Computed values

Compound, Case, Theory, ⟨d_NN⟩ [angstrom], Separation of the outermost nuclei along the surface normal [angstrom], a-axis lattice constant [angstrom], Average of the 3 shortest interatomic distances from the Te site [angstrom]
InTe, two-dimensional crystal, GGA-PBEsol, 2.795, 5.544, 4.268, 2.830